Computed values

According to B3LYP-D4/C-PCM, the first transition state in the aqueous cleavage of the Zr-O bond of Zr(OH)3-OZr(OH)3 (a cluster model of ZrO2) by H3PO4 (4 further explicit waters, etchant at 1 mol/L, a path on which the metal first binds the new group; at this point: Zr-O forms) has an interatomic distance r(Zr-O) for the bond to the departing group of 2.191 Å, an imaginary frequency magnitude of 81 cm-1, an incipient Zr–O bond length of 2.950 Å and an attack angle relative to the bond to the leaving group of 70 °.
According to B3LYP-D4/C-PCM, the second transition state in the aqueous cleavage of the Zr-O bond of Zr(OSiH3)2(OH)-OSiH3 (a cluster model of a silicate of Zr) by HF2⁻ (3 further explicit waters, etchant at 1 mol/L, a path on which the metal first binds the new group; at this point: Zr-F forms and Zr-O breaks) has an interatomic distance r(Zr-O) for the bond to the departing group of 2.039 Å, an imaginary frequency magnitude of 117 cm-1, an incipient Zr–F bond length of 2.650 Å and an attack angle relative to the bond to the leaving group of 78 °.
According to B3LYP-D4/C-PCM, the 1st intermediate of aq. Zr-O cleavage by HF (Zr(OH)3-OZr(OH)3, cluster model for ZrO2) (no further explicit waters, etchant at 1 mol/L, a path on which the metal first binds the new group; at this point: with the bond whole and a new group other than water on the metal) has an interatomic distance r(Zr-O) for the bond to the departing group of 1.987 Å, a length of the new Zr-F bond of 1.997 Å and a ∠(new ligand–central atom–leaving group) of 97 °.
At the B3LYP-D4/C-PCM level, the Zr(OH)3-OZr(OH)3 cluster model of ZrO2 at the fourth transition state of its aqueous Zr-O bond cleavage by H2SO4 (3 further explicit waters, etchant at 1 mol/L, its parts already together, a path on which the metal first binds the new group; at this point: Zr-O breaks) shows an interatomic distance r(Zr-O) for the bond to the departing group of 3.048 Å and an imaginary frequency magnitude of 73 cm-1.
At the ωB97X-D3(BJ) level, the gas-phase conversion of Zr(CH3O)Cl3 to Zr(CH3O)2Cl2 via protonolysis by CH3OH with release of HCl shows a r(Zr–O) for the bond formed in the first product of 1.89 Å, a Zr-O Mayer BO (bond formed, product 1) of 0.99, a net atomic charge of Zr in the first product by Hirshfeld partitioning of 0.75 e, a newly formed H–Cl bond distance in product 2 of 1.28 Å and a Mayer bond order of the new H-Cl bond in the second product of 0.99.